Calculated properties

[DFT-PBEsol] WFe (Cmmm), uniaxial strain ε = +2% along [001]: longest distance from Fe to its first shell of neighbours = 3.099 Å, mean transverse strain = -0.508 %
[DFT-PBEsol] Fe3Co (Cmmm), uniaxial strain ε = +0.8% along [100]: longest distance from Fe to its first shell of neighbours = 2.435 Å, mean transverse strain = -0.274 %
[DFT-PBEsol] iron monoboride (Pnma), +1% isotropic strain within the (010) plane: longest distance from Fe to its first shell of neighbours = 2.148 Å, strain normal to the (010) plane = -1.094 %
[DFT-PBEsol] iron digermanide (Fmmm): longest distance from Fe to its first shell of neighbours = 2.517 Å
[DFT-PBEsol] MnFeCoNi5 (Pmm2), +1.2% isotropic strain within the (001) plane: longest distance from Fe to its first shell of neighbours = 2.507 Å, strain normal to the (001) plane = -1.418 %
[DFT-r2SCAN] CrFePtNi (Pmm2), -0.75% isotropic strain within the (100) plane: longest distance from Fe to its first shell of neighbours = 2.807 Å, strain normal to the (100) plane = 0.493 %
[DFT-PBEsol] SrFe2ZrO6 (Imm2), +1% isotropic strain within the (001) plane: longest distance from Fe to its first shell of neighbours = 2.097 Å, strain normal to the (001) plane = -0.764 %